Calculated properties

According to ωB97X-D3(BJ), the post-reaction complex for the gas-phase ligand metathesis Rh(C2H5)2Cl + Zn(C2H5)2 → Rh(C2H5)3 + Zn(C2H5)Cl (spin multiplicity 1) has a MBO(Rh–H) for the additional bond between reactants 1 and 2 of 0.19, a length of the additional C-Zn bond between the two reactants of 2.57 angstrom, a MBO(C–Zn) for the additional bond between reactants 1 and 2 of 0.17 and a sum of Hirshfeld atomic charges Σq over the fragment from reactant 1 of -0.16 e.